{"formula": "tetragonal Bi₃PtRh₄La₂", "sg": "P4̄m2, #115", "xc": "N12", "formation energy from the elements [eV per atom]": -0.55}
{"formula": "cubic CdCuMn₂", "sg": "F4̄3m, #216", "xc": "PET-OMat-S (machine-learned potential)", "formation energy from the elements [eV per atom]": 0.32}
{"formula": "monoclinic SnInSb", "sg": "Cm, #8", "xc": "TM", "remark": "doubtful: it includes the strain energy of another functional's geometry", "formation energy from the elements [eV per atom]": -0.04}
{"formula": "rhombohedral TiCr₂CdO₆", "sg": "R3, #146", "xc": "DFT-r2SCAN", "formation energy from the elements [eV per atom]": -2.44}